S segregated at the Σ9 (114)[11̄0] symmetric tilt grain boundary in fcc Cu, substituting for Cu 0.6 Å from the boundary plane, one solute atom per 1.08 nm² by r2SCAN meta-GGA (remark: this method missed its lab check) -> segregation energy from substitutional solution in bulk copper (negative when the solute is bound) -0.51 eV